Calculated properties

Within vdW-DF2, CdHg₆PbSe₈ [Pm, no. 6] (remark: doubtful: it includes the strain energy of another functional's geometry) is found to have an E_mix (ref. CdHg₃Se₄ and PbHg₃Se₄, both Pmn21) of 4.157 meV/atom.